crystal  system  theory  remark  barrier to migrate 10 Å from its lowest site [eV]
an extra Ni atom in organosilicate glass (SiCOH) with one methyl group to three Si  charge 0, mean over cells  r2SCAN+rVV10 on r2SCAN geometries  not checked against measurements; the glass is a bond-switching model  1.33
added Rh atom in a-TiSi$_2$O$_6$  charge +1, mean over cells  HSE06 on r2SCAN geometries  not checked against measurements; a learned potential made the glass  1.24